[optB88-vdW//rev-vdW-DF2] Al(C2H5)(acac) adsorbed on Al-terminated θ-CuAl2(001), acac: acetylacetonate (remark: the same calculation in rev-vdW-DF2 missed its lab check): ΔE_form (ref. Al(s), CH4(g), H2O(g), H2(g)) = 2.63 eV
[rev-vdW-DF2//r2SCAN+rVV10] amorphous SiO2 with 4.1 OH per nm², reaction O-H* + Ru(EtCp)(dmpd) → O-Ru(EtCp)* + Hdmpd (Ru(EtCp)(dmpd) = (2,4-dimethylpentadienyl)(ethylcyclopentadienyl)ruthenium) at a full inhibitor layer of butylphosphonic acid (bound by BuPO3H2 + OH* → PC4H10O3* + H2O; 3.4 per nm²), 1.45 nm² cell (remark: not checked against measurements; from a constrained structure, not a true saddle; one patch of a glass that a learned potential made; the slab has a lower form): ΔE‡ relative to the separated reactants = 3.02 eV, activation barrier from the adsorbed state = 3.85 eV, TS energy on the inhibited surface relative to that on the uninhibited surface, each at its best site = 3.52 eV
[r2SCAN+rVV10] polar orthorhombic (Pca21) ZrO2 with Ge on 12.5% of the cation sites, with the dopants filling adjacent cation planes in turn, normal to the polar phase's a axis, stress-free, Zr28Ge4O64 cell, uniform polarization reversal with the polar and spacer layers swapping roles (remark: not checked against measurements): switching barrier Eb = 25.1 meV per formula unit, energy of the switched state relative to the initial state, with the dopant sites unchanged = 2.3 meV per formula unit, switched charge density along c divided by two (Ps) = 37.3 μC cm⁻²
[r2SCAN+rVV10] free-standing HfO2 slab (parent phase: monoclinic P21/c, orientation: (111), cation layers: 4), nothing adsorbed on either face (remark: not checked against measurements; the k-mesh can miss a band edge): mean IE of the two faces = 7.18 eV, electron affinity χ (two-surface average) = 2.55 eV, theoretical band gap (counting any surface states) = 4.62 eV
[r2SCAN ΔSCF on r2SCAN+rVV10 geometries] Ru(0001)-(2×2) with 0.25 ML of O in hcp sites, Si atom (bonded to 2 H and 2 I, and to O of the surface) of intact adsorbed SiH2I2, adsorbed at a surface density of 0.99 × 10¹⁴ per cm² (remark: its lab check passed, but had no case like this; at best metastable, as a reacted form is lower): silicon 2p3/2 electron binding energy below the Fermi level after calibration against a single experimental peak = 100.58 eV
[r2SCAN ΔSCF] InGaZnO4 (amorphous, quench rate = 3 K/ps), Ga atom (neighbours O at 1.87, 1.90 and 1.92 Å; H at 1.53 Å; nearest metal Ga at 2.96 Å; 1.53 Å from the defect) at an O vacancy holding one H (charge -1; as H on metal; the missing O was bonded to 3 Ga; nearest metals Ga at 1.9 Å, Ga at 2.4 Å, Ga at 2.5 Å, Ga at 2.7 Å and Zn at 3.4 Å) (remark: not checked against measurements; a learned potential made the glass; it may ionize in a larger cell; metals trap two of the electrons, and in HSE06 such forms are almost never as stable as charge +1; without the cell's charged background, about 0.2 eV higher per unit of positive charge): gallium 2p core-level binding energy minus its mean value in the film without defects = 0.09 eV
[RPBE ΔSCF on r2SCAN+rVV10 geometries] Mo(110)-(2×1)-O (θ = 1/2, 3-fold hollow sites), F atom (bonded to Hf; one of 2 alike) of intact adsorbed HfF4, adsorbed at a surface density of 0.89 × 10¹⁴ per cm² (remark: its lab check passed, but had no case like this): fluorine 1s electron binding energy below the Fermi level after calibration against a single experimental peak = 684.90 eV
[ωB97M-V//r2SCAN+rVV10] hydroxylated α-Al2O3(0001), with 15.3 bridging OH per nm², reaction O-H* + Ir(acac)3 → O-Ir(acac)2* + Hacac (first ligand exchange), 1.37 nm² cell (remark: r2SCAN+rVV10 missed its lab check on barriers; a higher saddle may lie on the way; a structure isn't fully relaxed; crowded by its periodic images): ΔETS with reactants at infinite separation as reference = 0.12 eV